Calculated properties

[PBEsol] Zn segregated at the Σ5 (310)[001] symmetric tilt grain boundary in fcc Cu, 1 solute atom per 0.81 nm² (remark: the same calculation in r2SCAN missed its lab check): E_seg at the most favorable segregation site, relative to a substitutional site in bulk Cu (negative if bound) = -0.19 eV